r2SCAN fit to orders, Monte Carlo predicts that MnFe2Se4 (I222) (transition: Néel) has a Néel temperature TN from a fit to the energies of magnetic orderings of 642 K.
r2SCAN+rVV10 predicts that NbMoSe4 (Pm) has an atomic volume of 21.3 Å³/atom.
DFT-r2SCAN predicts that Th2PuO6 (P-3m1) has an atomic volume of 14.2 Å³/atom.
DFT-PBE predicts that SrCu3O4 (Pm-3n) (treated as non-magnetic) has an atomic volume of 11.8 Å³/atom.
r2SCAN+U predicts that MnTaO3F (Pc) has an atomic volume of 12.1 Å³/atom.
DD-r2SCANH with spin-orbit coupling predicts that KNaBr2 (R-3m) has a lowest direct band-to-band transition energy minus band gap in DD-r2SCANH of 0.00 eV.
DFT-PBE gives Ti3Mn4Os2Si3 (Imm2) a formation enthalpy of -0.52 eV per atom.
DFT-r2SCAN predicts that TiNbN3 (R-3) has a formation enthalpy of -1.23 eV per atom.
DFT-r2SCAN gives Mo3B (P6_322) a formation enthalpy of 0.04 eV per atom.
r2SCAN+U predicts that cobalt(IV) fluoride (P1) (remark: the magnetic order is undecided) has a maximum atomic magnetic moment μ_max of 3.16 μB, a μ_0M_s of 0.05 T and a min(E_non-FM) − EFM of 0.0 meV per magnetic atom.
DFT-r2SCAN gives K2Ag2F9 (Cm) (remark: the magnetic order is undecided) a maximum atomic magnetic moment μ_max of 0.48 μB, a μ_0M_s of 0.06 T and a min(E_non-FM) − EFM of 0.0 meV per magnetic atom.
DFT-r2SCAN gives Ba2AgO3 (Immm) a ρ of 6.55 g/cm3, an energy relative to competing phases of -44 meV per atom and an E_coh of 4.62 eV per atom.
DFT-r2SCAN gives NaEuO2 (R-3m) a formation enthalpy of -2.57 eV per atom.
PBE disordered spins, mean field gives Mn2GeSiTe6 (R3) (transition: Curie) a mean-field Curie temperature from disordered local moments of 327 K.
DFT-HSE06 predicts that CuAs2P2Br (P-1) has a calculated minimum vertical gap between the valence and conduction bands of 1.44 eV.
DFT-r2SCAN gives Eu2Cr5O10 (P-1) (remark: the magnetic order is undecided) a net magnetization of 0.59 Bohr magnetons per atom.